Relaxed structures from a DFT study of the aqueous cleavage of the Si-N bond of SiF3-NHSiH3 (a cluster model of silicon nitride) by NH3; 3 further explicit waters

They can include metastable forms and fragments. Learned potentials proposed many of the starting structures.

An intermediate (3 F, 13 H, 2 N, 3 O and 2 Si atoms, singlet), relaxed in B3LYP-D4 in a continuum of water:
23
pbc="F F F"
F -0.278 0.257 -1.008
Si -0.335 1.099 0.47
F -0.265 1.978 1.935
F -0.821 2.517 -0.36
N 1.533 1.768 0.09
Si 2.343 1.146 -1.385
N -0.21 -2.572 -0.066
O -1.977 0.582 0.739
O 0.437 -0.292 1.228
O -2.919 -1.768 -0.094
H 1.487 2.793 0.061
H 1.597 1.612 -2.568
H 3.712 1.719 -1.415
H 2.435 -0.322 -1.298
H 0.251 -2.601 -0.98
H -1.24 -2.452 -0.195
H 0.129 -1.727 0.483
H -0.015 -3.441 0.438
H 2.096 1.547 0.918
H 0.362 -0.285 2.192
H -2.355 0.927 1.559
H -2.619 -0.862 0.207
H -3.347 -1.623 -0.95
